DFT results

crystal	space group	case	functional	result
Fe₃Cu	Fm3̄m, no. 225	-	r²SCAN	N(E) within ~0.4 eV of E_F 0.674 states/eV per atom; spin polarisation of the electronic states near the Fermi level -56.65 %; maximum spin magnetic moment on a single atom 2.834 μ_B
Fe4CoNi15	P4/mmm	-2% uniaxial strain along [110]	r²SCAN	N(E) within ~0.4 eV of E_F 0.703 states/eV per atom; spin polarisation of the electronic states near the Fermi level -60.17 %; maximum spin magnetic moment on a single atom 3.204 μ_B; energy difference ΔE with respect to the unstrained lattice 4.569 meV atom⁻¹; uniaxial stress (+ tensile, − compressive) -6.926 GPa
Ge₈SiC₇	P3m1, no. 156	+1.6% isotropic strain within the (0001) plane	r²SCAN	N(E) within ~0.4 eV of E_F 0.222 states/eV per atom
Sr₃Sc₂ZrO₉	P3̄m1, no. 164	at the lattice parameters of Ba₃Sc₂ZrO₉	r²SCAN	N(E) within ~0.4 eV of E_F 0.732 states/eV per atom